First-principles data

Crystal; Case; Functional; Remark; Transition level above valence band of 4H-SiC (+1/0) [eV]; Transition level above valence band of 4H-SiC (0/-1) [eV]
C on Si's site with added H near the SiO2/4H-SiC(11-20) interface; site 0.9 Å into 4H-SiC from slab interface 1; HISS; "one site in one model; a metastable level in HSE06; its depth differs with its charge; the same calculation in HSE06 missed its lab check"; 2.44; 1.79